Computed values

- TiNb4In in Cmmm: r2SCAN mean Bader charge (Ti) 0.92 e, mean Bader charge (Nb) 0.00 e, mean Bader charge (In) -0.94 e